Computed values

crystal  space group  system  functional  remark  result
monoclinic ZrO₂  -  nickel atom occupying a zirconium lattice site, total magnetic moment 1 μB for q = -1 and 2 μB for q = -2  DD-r2SCAN  -  ε(-2/-1) − E_v 1.57 eV; E_c − ε(-2/-1) 4.44 eV
zinc-blende SiC  -  platinum atom occupying a silicon lattice site, minimum-energy configuration at every charge state  DFT (r2SCAN)  the spin is unsure; not checked against measurements  ε(0/+1) − E_v 0.93 eV; ∂(ε(+1/0) − E_VBM)/∂P 4 meV/GPa; rate of change with pressure of E_C − E_T for the (+1/0) level -6 meV/GPa
monoclinic HfO2  P21/c  In on Hf's site next to N on O's site, in its lowest form at each charge  DD-r2SCAN  not checked against measurements  ε(+1/+3) − E_v 1.95 eV; ∂(ε(+3/+1) − E_VBM)/∂P -13 meV/GPa; rate of change with pressure of E_C − E_T for the (+3/+1) level 21 meV/GPa
C  Fd3̄m  substitutional palladium impurity, total magnetic moment 0 μB for q = +2 and 1 μB for q = +1  DFT (r2SCAN)  this method missed its lab check  ε(+1/+2) − E_v 0.64 eV; E_c − ε(+1/+2) 3.72 eV
interstitially incorporated Ir in amorphous AlN  -  most stable site in each amorphous cell, cell-averaged  PBEsol on r2SCAN geometries  not checked against measurements; a learned potential made the glass  ε(0/+1) − E_v 0.81 eV; ε(-1/0) − E_v 1.24 eV
Al₈SbAs₇  F4̄3m  rhodium atom occupying an aluminum lattice site, ordered alloy, 16e site, 3 As + 1 Sb neighbours at a mean 2.49 Å  hybrid DFT (HSE06)  less sure for a partly filled d or f shell  ε(0/+1) − E_v 0.46 eV; E_c − ε(0/+1) 1.21 eV; ε(-1/0) − E_v 1.13 eV; E_c − ε(-1/0) 0.54 eV
rhombohedral LaAlO₃  -  interstitial gold  G0W0@r2SCAN + r2SCAN relaxation energies  a lower state may be missing; spin-orbit coupling matters here, and is left out; less sure for a partly filled d or f shell; r2SCAN misplaces the host's 4f levels; an unsure finite-size correction; a charge may not be stable; the host's gap may be too narrow; not converged with the cell's size; not checked against measurements  ε(+2/+3) − E_v 1.92 eV
α-quartz GeO2  P3121  Ni on Ge's site  hybrid DFT (HSE06)  less sure for a partly filled d or f shell; the host's gap may be too narrow; this method missed its lab check  ε(-2/-1) − E_v 4.84 eV; E_c − ε(-2/-1) 0.75 eV
wurtzite BeO  -  interstitial gold  DD-RSH-CAM  a lower state may be missing; spin-orbit coupling matters here, and is left out; the carriers may be the host's own; less sure for a partly filled d or f shell; the host's gap may be too wide; the guest may have taken a host atom's site; this method missed its lab check  ε(-1/+1) − E_v 7.35 eV; E_c − ε(-1/+1) 4.32 eV
Al7BN8  Cm  Ce on Al's site, an ordered alloy, on the 4b site with 4 N neighbours at a mean 1.90 Å  hybrid DFT (HSE06)  less sure for a partly filled d or f shell; the host's gap may be too narrow; not checked against measurements  ε(0/+1) − E_v 2.68 eV; E_c − ε(0/+1) 2.37 eV
MgZn₃Se₄  P4̄3m  tin atom occupying a zinc lattice site, chemically ordered alloy  r2SCAN with HSE06 band edges  the host's gap may be too narrow  ε(+1/+2) − E_v 1.16 eV; E_c − ε(+1/+2) 1.48 eV; ε(0/+1) − E_v 1.56 eV; E_c − ε(0/+1) 1.08 eV
diamond cubic Si  Fd-3m  Pt on Si's site next to interstitial F, net spin 0 μB at charge +1 and 1 μB at charge 0, in a metastable form at charge 0  DFT (r2SCAN)  it has rearranged away from the named sites; this method missed its lab check  ε(0/+1) − E_v 0.62 eV; E_c − ε(0/+1) 0.15 eV
HfSiO4  I41/amd  Si on Hf's site next to Ti on Hf's site, in its lowest form at each charge  DFT (r2SCAN)  not checked against measurements  ε(-1/0) − E_v 3.21 eV; ∂(ε(0/-1) − E_VBM)/∂P 33 meV/GPa; rate of change with pressure of E_C − E_T for the (0/-1) level -8 meV/GPa
Pb₂ZrTiO₆  R3m  vanadium atom occupying a lead lattice site, at the 3a Wyckoff position with 9 O nearest neighbours, average distance 2.77 Å  DD-RSH-CAM  less sure for a partly filled d or f shell; the carriers may be the host's own; a charge may not be stable; this method missed its lab check  ε(-1/0) − E_v 3.15 eV; E_c − ε(-1/0) 1.26 eV; ε(-3/-1) − E_v 3.65 eV; E_c − ε(-3/-1) 0.77 eV
luzonite Ga₃AlAs₄  -  lead atom occupying an aluminum lattice site, chemically ordered alloy  G0W0@r2SCAN + r2SCAN relaxation energies  spin-orbit coupling matters here, and is left out; not converged with the cell's size; not checked against measurements  ε(0/+1) − E_v 1.51 eV
MgZn₇Se₈  F4̄3m  interstitial nitrogen, chemically ordered alloy  DD-RSH-CAM  a lower state may be missing; this method missed its lab check  ε(0/+1) − E_v 0.93 eV; E_c − ε(0/+1) 2.27 eV; ε(-1/0) − E_v 2.15 eV; E_c − ε(-1/0) 1.05 eV
Ge4SeS3  P-1  In on Ge's site, an ordered alloy, on the 2i site with 3 S neighbours at a mean 2.44 Å  DD-RSH-CAM  a charge may not be stable; this method missed its lab check  ε(0/+1) − E_v 0.50 eV; E_c − ε(0/+1) 1.07 eV; ε(-1/0) − E_v 0.63 eV; E_c − ε(-1/0) 0.94 eV
Zr_Se in free-standing monolayer 2H-WSe₂  -  -  hybrid DFT (HSE06)  such values missed their lab check  ε(-1/0) − E_v 2.33 eV; E_c − ε(-1/0) -0.26 eV; absolute (0/-1) transition level (vacuum level = 0) -3.14 eV
HfZrO4  Pc  interstitial N, net spin 0 μB at charge +3 and 1 μB at charge +2, in a metastable form at charge +3  hybrid DFT (HSE06)  -  ε(+2/+3) − E_v 1.14 eV; E_c − ε(+2/+3) 4.47 eV
hexagonal MoTe₂  -  calcium atom occupying a molybdenum lattice site  hybrid DFT (HSE06)  a charge may not be stable; a lower state may be missing  ε(-3/-2) − E_v 1.19 eV; E_c − ε(-3/-2) 0.02 eV
wurtzite ZnO  P6₃mc  pair made of interstitial hydrogen and a copper atom occupying a zinc lattice site, total magnetic moment 1 μB for q = +1 and 0 μB for q = 0  hybrid DFT (HSE06)  -  ε(0/+1) − E_v 1.73 eV; E_c − ε(0/+1) 0.81 eV
F on S's site in free-standing monolayer WS2 (2H) under 2% biaxial tension  -  -  r2SCAN+rVV10 + SOC  such values missed their lab check  ε(0/+1) − E_v 0.64 eV; E_c − ε(0/+1) 0.79 eV; absolute (+1/0) transition level (vacuum level = 0) -5.16 eV; ε(-1/0) − E_v 1.80 eV; E_c − ε(-1/0) -0.37 eV; absolute (0/-1) transition level (vacuum level = 0) -3.99 eV
MgZnO2  Pmc21  interstitial H, an ordered alloy  DD-RSH-CAM  a lower state may be missing; the host's gap may be too wide; this method missed its lab check  ε(-1/+1) − E_v 5.28 eV; E_c − ε(-1/+1) 0.45 eV
MgO  Fm3̄m  pair made of a lithium atom occupying a magnesium lattice site and a gallium atom occupying a magnesium lattice site, minimum-energy configuration at every charge state  DD-r2SCAN  not checked against measurements  ε(0/+1) − E_v 1.06 eV; ∂(ε(+1/0) − E_VBM)/∂P -11 meV/GPa; rate of change with pressure of E_C − E_T for the (+1/0) level 76 meV/GPa